Computed values

We ran HSE06 on the point defect Co_Hf in HfZrO₄ (HZO) (space group Pc, No. 7) (N↑ − N↓ equivalent to 3 μB at q = -2 and 2 μB at q = -3) (remark: the host itself traps this carrier about as well) and found that its (2−/3−) charge transition level above the VBM is 5.48 eV and its (2−/3−) charge transition level below the CBM is 0.14 eV.

When a P_Si-Vac_C pair in zinc-blende silicon carbide (most stable configuration of each charge state) is calculated with r2SCAN (remark: not checked against measurements), the (2+/1+) charge transition level above the VBM is 0.78 eV, the pressure dependence of the (+2/+1) level above E_V, d(E_T − E_V)/dP is -4 meV/GPa and the pressure coefficient of E_C − ε(+2/+1) is 1 meV/GPa.

We ran r2SCAN on Rh on In's site in bixbyite In2O3 (space group Ia-3) (in its lowest form at each charge) (remark: not checked against measurements) and found that its (1+/0) charge transition level above the VBM is 0.96 eV, its pressure dependence of the (+1/0) level above E_V, d(E_T − E_V)/dP is -1 meV/GPa and its pressure coefficient of E_C − ε(+1/0) is 35 meV/GPa.

We ran HSE06 + a hydrogenic model with r²SCAN's band mass on the point defect Si_B in cubic boron arsenide (space group F4̄3m, No. 216) (remark: this method missed its lab check) and found that its (1+/0) charge transition level above the VBM is 1.78 eV and its donor ionization energy (1+/0) is 0.05 eV.

We ran HSE06 + a hydrogenic model with r²SCAN's band mass on the point defect Ge_Zn in ZnInGaO₄ (indium gallium zinc oxide) (space group R3m, No. 160) (remark: the host's gap may be too narrow) and found that its (2+/1+) charge transition level above the VBM is 2.93 eV, its (2+/1+) charge transition level below the CBM is 0.11 eV, its (1+/0) charge transition level above the VBM is 3.01 eV and its donor ionization energy (1+/0) is 0.03 eV.

We ran G₀W₀@r²SCAN + r²SCAN relaxation energies on the point defect C_Al in GaAl₇N₈ (space group Cm, No. 8) (chemically ordered alloy, 4b site, 4 N neighbors, mean bond length 1.89 Å) (remark: the host's gap may be too narrow; not converged with the cell's size; not checked against measurements) and found that its acceptor ionization energy (0/1−) is 4.39 eV.

When interstitial vanadium inside the layer in free-standing monolayer 2H-WS2 is calculated with HSE06 (remark: the same atoms are lower as another defect; such values missed their lab check), the (1+/0) charge transition level above the VBM is 0.32 eV, the donor ionization energy (1+/0) is 2.04 eV, the defect level ε(+1/0) with respect to the vacuum level is -5.79 eV, the acceptor ionization energy (0/1−) is 1.30 eV, the (0/1−) charge transition level below the CBM is 1.06 eV and the defect level ε(0/-1) with respect to the vacuum level is -4.81 eV.

When the vanadium substitutional V_Zr in free-standing ML 1T-ZrS₂ is calculated with r²SCAN+rVV10 (remark: such values missed their lab check), the (2+/0) charge transition level above the VBM is -0.15 eV, the (2+/0) charge transition level below the CBM is 1.68 eV and the defect level ε(+2/0) with respect to the vacuum level is -6.95 eV.

When an interstitial Al impurity in carbon-doped silicon oxide (SiCOH) with 2 CH3 per 3 Si (mean of per-cell minimum-energy sites) is calculated with r2SCAN (remark: not checked against measurements; the glass is a bond-switching model), the (2+/1+) charge transition level above the VBM is 0.36 eV and the (1+/0) charge transition level above the VBM is 4.49 eV.

When a Mg_Hf-N_O pair in ferroelectric orthorhombic hafnium oxide (most stable configuration of each charge state) is calculated with HSE06 (remark: not checked against measurements), the (3+/2+) charge transition level above the VBM is 1.26 eV, the pressure dependence of the (+3/+2) level above E_V, d(E_T − E_V)/dP is -25 meV/GPa and the pressure coefficient of E_C − ε(+3/+2) is 34 meV/GPa.

When the point defect Ru_Zr in baddeleyite (zirconia) (N↑ − N↓ equivalent to 3 μB at q = +1 and 2 μB at q = 0) is calculated with DD-r²SCAN, the (1+/0) charge transition level above the VBM is 2.28 eV and the donor ionization energy (1+/0) is 3.73 eV.

We ran dielectric-dependent range-separated hybrid r²SCAN on an adatom of O on free-standing monolayer GaTe (remark: depends on the cell's size; the defect holds the carrier little better than the perfect sheet does; the same atoms are lower as another defect; such values missed their lab check) and found that its (1+/0) charge transition level above the VBM is 0.08 eV, its donor ionization energy (1+/0) is 2.76 eV and its defect level ε(+1/0) with respect to the vacuum level is -6.01 eV.

When a single Se interstitial in the interior of a freestanding, 4% biaxially tensile-strained 2H-WSe₂ monolayer is calculated with dielectric-dependent range-separated hybrid r²SCAN (remark: the same atoms are lower as another defect; such values missed their lab check), the (1+/0) charge transition level above the VBM is 0.71 eV, the donor ionization energy (1+/0) is 1.25 eV, the defect level ε(+1/0) with respect to the vacuum level is -5.14 eV, the acceptor ionization energy (0/1−) is 1.83 eV, the (0/1−) charge transition level below the CBM is 0.12 eV and the defect level ε(0/-1) with respect to the vacuum level is -4.02 eV.

We ran G₀W₀@r²SCAN + r²SCAN relaxation energies on the point defect Hf_Si in β-silicon nitride (remark: spin-orbit coupling matters here, and is left out; less sure for a partly filled d or f shell; the host's gap may be too narrow; not converged with the cell's size; not checked against measurements) and found that its acceptor ionization energy (0/1−) is 5.21 eV and its (1−/2−) charge transition level above the VBM is 5.40 eV.

We ran DD-r²SCAN on the point defect Ag_Al in corundum (alumina) (most stable configuration of each charge state) (remark: not checked against measurements) and found that its acceptor ionization energy (0/1−) is 3.87 eV, its pressure dependence of the (0/-1) level above E_V, d(E_T − E_V)/dP is 17 meV/GPa and its pressure coefficient of E_C − ε(0/-1) is 33 meV/GPa.

When the point defect Si_O in YAG (YAG) (space group Ia3̄d, No. 230) is calculated with r²SCAN with HSE06 band edges (remark: a charge may not be stable; the host's gap may be too narrow), the acceptor ionization energy (0/1−) is 5.22 eV, the (0/1−) charge transition level below the CBM is 1.03 eV, the (1−/2−) charge transition level above the VBM is 5.42 eV and the (1−/2−) charge transition level below the CBM is 0.83 eV.